Calculated properties

With BEEF-vdW, we obtain for the (010) surface of GeSiCSn (Pmm2) (13.2 Å film) a work function of 4.4 eV.

With DFT (r2SCAN), we obtain for Hg substituting for In in a sheet of InSbSe3 (1 in 4) (remark: doubtful) a work function of 5.5 eV.

With hybrid DFT (HSE06), we obtain for the (11-20) surface of V4InC2As (P-6m2) (7.6 Å thin film) a work function of 4.0 eV.

With SG4, we obtain for the (11-20) surface of VWTaC3 (P3m1) (4.6 Å thin film) a work function of 4.4 eV.

Calculations on the (100) surface of Co2AgCu (I4/mmm) (8.9 Å thin film) with DFT (PBEsol) yield a work function of 4.6 eV.

Calculations on the (100) surface of Sr2TaO4 (I4/mmm) (4.0 Å thin film) with DFT (r2SCAN) yield a work function of 2.6 eV.

With DFT (r2SCAN), we obtain for the (100) surface of LaBi3 (I4/mmm) (11.8 Å thin film) a work function of 3.8 eV.

Calculations on the (001) surface of CaMgAuAl (C2/m) (7.6 Å thin film) with hybrid DFT (HSE06) yield a work function of 3.2 eV.